Simulation summary

formula & symmetry & system & method & surface energy [J/m2] \\
\hline
(100)-oriented InCaO2Cl surface & C2/m & 5.4 Å thin film & r2SCAN & 0.81 \\
(001)-oriented NiRh2 surface & Pmmn & 15.5 Å thin film & MACE-MPA-0 (machine-learned potential) & 2.34 \\